DFT results

HSE06@PBE run on WMo2S6 (Cm), two-dimensional (2D) nanosheet, 2-layer finished: calculated energy band gap = 1.82 eV
PBE0@PBE run on MgZnO2 (P3m1), (11-20) surface, 9.9 Å film finished: calculated energy band gap = 4.51 eV; vs measured: Mg0.5Zn0.5O (alloy): band gap = 4.5 eV (film, metastable solid solution)